## CH$_{3}$OH adsorbed on the Ru(0001) surface with 1.9 preadsorbed Cp ligands per nm², 1.59 nm² surface supercell
r2SCAN+rVV10//rev-vdW-DF2 results
remark: the same calculation in rev-vdW-DF2 missed its lab check on clean surfaces; the clean surface's cell may differ in width
E$_{ads}$ − E$_{ads}$(clean surface), positive if weaker: 0.16 eV

## CHOH adsorbed on Mo(110) already carrying 10.7 O adatoms per square nanometre, 1.12 nm² surface supercell
RPBE//rev-vdW-DF2 results
remark: the same calculation in rev-vdW-DF2 missed its lab check on clean surfaces; an adsorbed state may be short-lived; the layer has a lower arrangement that the search missed
E$_{ads}$ − E$_{ads}$(clean surface), positive if weaker: 0.39 eV

## NO(ads) on Ir(111) (1.9 CH3C5H4/nm² preadsorbed), 1.61 nm² surface supercell
r2SCAN+rVV10//rev-vdW-DF2 results
remark: the same calculation in rev-vdW-DF2 missed its lab check on clean surfaces; the clean surface's cell may differ in width
E$_{ads}$ − E$_{ads}$(clean surface), positive if weaker: -0.08 eV

## Rh(CH$_{2}$CHCH$_{2}$)$_{3}$ adsorbed on Rh(111) already carrying 5.1 O adatoms per square nanometre, 1.57 nm² surface supercell
rev-vdW-DF2 results
remark: this method missed its lab check on clean surfaces; it may split as it lands
E$_{ads}$ − E$_{ads}$(clean surface), positive if weaker: -0.02 eV

## atomic H adsorbed on Si-terminated CoSi2(111) precovered with 1.3 Co(Cp) per nm², 1.49 nm² cell
optB88-vdW//rev-vdW-DF2 results
remark: the same calculation in rev-vdW-DF2 missed its lab check on clean surfaces; the clean surface's cell may differ in width
E$_{ads}$ − E$_{ads}$(clean surface), positive if weaker: 0.07 eV

## Cu(hfac)2 adsorbed on Al-terminated θ-CuAl2(001) precovered with 2.7 C2H5 per nm², 1.83 nm² cell, hfac: hexafluoroacetylacetonate
r2SCAN+rVV10//rev-vdW-DF2 results
remark: the same calculation in rev-vdW-DF2 missed its lab check on clean surfaces; the surface itself rearranges; it may split as it lands; it binds differently on the clean surface
E$_{ads}$ − E$_{ads}$(clean surface), positive if weaker: 0.21 eV

## H2 adsorbed on Al/Sc-terminated Al3Sc(111) precovered with 13.8 Al per nm², 1.16 nm² cell
rev-vdW-DF2 results
remark: this method missed its lab check on clean surfaces; it binds differently on the clean surface
E$_{ads}$ − E$_{ads}$(clean surface), positive if weaker: 0.23 eV

## Mo(N(CH3)2)4 adsorbed on Si-terminated tetragonal MoSi2(112) precovered with 3.6 N(CH3)2 per nm², 1.65 nm² surface supercell
r2SCAN+rVV10//rev-vdW-DF2 results
remark: the same calculation in rev-vdW-DF2 missed its lab check on clean surfaces; an adsorbed state may be short-lived; it binds differently on the clean surface
E$_{ads}$ − E$_{ads}$(clean surface), positive if weaker: 1.08 eV

## AlH3(N(CH3)3) adsorbed on Al-terminated RuAl(100) precovered with 16.7 O per nm², 1.07 nm² surface supercell
optB88-vdW//rev-vdW-DF2 results
remark: the same calculation in rev-vdW-DF2 missed its lab check on clean surfaces; the surface itself rearranges; the layer rearranges into a lower form than its reference; an adsorbed state may be short-lived; it may split as it lands; the layer has a lower arrangement that the search missed; it binds differently on the clean surface
E$_{ads}$ − E$_{ads}$(clean surface), positive if weaker: 1.61 eV

## Al(C$_{2}$H$_{5}$)$_{3}$ coadsorbed with a pre-existing Cp adlayer (1.8 per nm²) on Al/Ni-terminated NiAl(110), 1.64 nm² surface supercell
optB88-vdW//rev-vdW-DF2 results
remark: the same calculation in rev-vdW-DF2 missed its lab check on clean surfaces; the clean surface's cell may differ in width
E$_{ads}$ − E$_{ads}$(clean surface), positive if weaker: -0.09 eV

## SiHI$_{2}$/NiSi(111) adsorption system (Ni/Si-terminated, precovered with 2.6 Si atoms nm⁻²), 1.16 nm² surface supercell
r2SCAN+rVV10//rev-vdW-DF2 results
remark: the same calculation in rev-vdW-DF2 missed its lab check on clean surfaces; an adsorbed state may be short-lived
E$_{ads}$ − E$_{ads}$(clean surface), positive if weaker: 0.49 eV